Calculations on an N atom (bonded to 5 Ti at 2.04 to 2.08 Å; 2.2 Å from the defect's centre; 4.2 Å into the electrode from the electrode's other outer plane) at a Ti vacancy (4.2 Å into the electrode from the electrode's outer plane) in a stack of monoclinic HfO2(010) between TiN(001) electrodes with PBEsol ΔSCF on r²SCAN geometries (remark: atoms' shifts narrowly missed their lab check; one small model of the interface; the stack has a lower, rebuilt form) yield a core-level N 1s binding energy (from the Fermi level, calibrated to one measured line) of 396.77 eV, a core-level N 1s binding-energy shift (relative to the mean line inside the electrode without the defect) of -0.49 eV, an initial-state part of the N 1s shift (relative to the mean line inside the electrode without the defect) of -0.47 eV and a final-state (screening) part of the N 1s shift (relative to the mean line inside the electrode without the defect) of -0.02 eV.

With r²SCAN ΔSCF on r²SCAN+rVV10 geometries, we obtain for an N atom (bonded to N and 3 Ti of the surface) of adsorbed atomic N on TiN(111), with a full layer of NH in the places of the next N (coverage 1.08 per nm²) (remark: its lab check passed, but had no case like this; an idealized termination; a bond of the surface opens) a core-level N 1s binding energy (from the Fermi level, calibrated to one measured line) of 397.47 eV, a core-level N 1s binding-energy shift (relative to the substrate's own line) of 0.25 eV, an initial-state part of the N 1s shift (relative to the substrate's own line) of 0.09 eV and a final-state (screening) part of the N 1s shift (relative to the substrate's own line) of 0.16 eV.

Calculations on an N atom (in C2H7NSi; bonded to 2 C and Si) of the adsorbed product of the step N-SiH(NMe2)2* + H → N-SiH(NMe2)* + HNMe2 (earlier: SiH(NMe2)3 binds at N-H and loses NMe2 as HNMe2) on β-Si$_3$N$_4$(0001) slab terminated by 6.0 NH$_2$ and 6.0 NH per square nanometer of surface (θ = 0.67 nm⁻²) with r²SCAN ΔSCF on r²SCAN+rVV10 geometries (remark: its lab check passed, but had no case like this; the product may have lower forms) yield a core-level N 1s binding energy (from the vacuum level of the adsorbate-free surface, calibrated to one measured line) of 402.75 eV, a core-level N 1s binding-energy shift (relative to the substrate's own line) of 2.33 eV, an initial-state part of the N 1s shift (relative to the substrate's own line) of 1.77 eV and a final-state (screening) part of the N 1s shift (relative to the substrate's own line) of 0.56 eV.

Calculations on an N atom (in C8H18N2Ni; bonded to 2 C and Ni; one of 2 alike) of the adsorbed product of the step Si-H* + Ni(iPr-amd)2 → Si-Ni(iPr-amd)* + HiPr-amd (iPr-amd = N,N'-diisopropylacetamidinato) on Si(100)-(2×1):H with H–Si–Si–H dimers (θ = 0.85 nm⁻²) with r²SCAN ΔSCF on r²SCAN+rVV10 geometries (remark: its lab check passed, but had no case like this; the product may have lower forms) yield a core-level N 1s binding energy (from the vacuum level of the adsorbate-free surface, calibrated to one measured line) of 402.44 eV.

Calculations on an N atom (in C9H17N2Zr; bonded to 2 C and Zr; one of 2 alike) of the adsorbed product of the step O-H* + ZrCp(NMe2)3 → O-Zr(C5H5)(NMe2)2* + HNMe2 on OH-terminated amorphous Ta$_2$O$_5$ (4.7 OH nm⁻²) (θ = 0.79 nm⁻²) with HSE06 ΔSCF on r²SCAN+rVV10 geometries (remark: its lab check passed, but had no case like this; one small patch, and a learned potential made the glass; the surface is metastable, as it has a lower form; the product may have lower forms) yield a core-level N 1s binding energy (from the vacuum level of the adsorbate-free surface, calibrated to one measured line) of 402.70 eV.

Calculations on an N atom (in N2; bonded to N, and to Cu of the surface) of reacted N2O (split into N2 (on Cu) and O (on Cu)) on bare Cu(100) (coverage 0.99 per nm²) with PBEsol ΔSCF on r²SCAN+rVV10 geometries (remark: other products may be lower) yield a core-level N 1s binding energy (from the Fermi level, calibrated to one measured line) of 400.59 eV.

Calculations on an N atom (in C11H24N3Zr; bonded to H, 2 C and Zr) of reacted ZrCp(NMe2)3 (turned into C11H24N3Zr (with H from the slab, on O)) on hydroxylated (001) face of anatase-phase TiO$_2$ bearing 4.7 terminal OH groups per square nanometer (θ = 0.78 nm⁻²) with r²SCAN ΔSCF on r²SCAN+rVV10 geometries (remark: its lab check passed, but had no case like this; the real surface's full reconstruction is left out; other products may be lower) yield a core-level N 1s binding energy (from the vacuum level of the adsorbate-free surface, calibrated to one measured line) of 405.09 eV.

Calculations on an N atom (bonded to 2 C and Zr, and to Zr of the surface; one of 2 alike) of intact adsorbed Zr(NMe2)4 on clean (-111)-oriented monoclinic ZrO$_2$ surface (θ = 0.75 nm⁻²) with HSE06 ΔSCF on r²SCAN+rVV10 geometries (remark: its lab check passed, but had no case like this; at best metastable, as a reacted form is lower) yield a core-level N 1s binding energy (from the vacuum level of the adsorbate-free surface, calibrated to one measured line) of 402.71 eV.